Simulation summary

compound  space group  case  theory  remark  vacancy trapping energy of interstitial nitrogen neglecting zero-point energy (positive when trapping is favorable) [eV]  E$_{b}$(N–vacancy) for interstitial N (positive = bound, incl. r²SCAN ZPE) [eV]
V2AlC  P63/mmc  N trapped at a vacancy of V, N next to 3 Al and 2 V  r²SCAN+rVV10 on rescaled r²SCAN geometries  not checked against measurements  0.12  0.12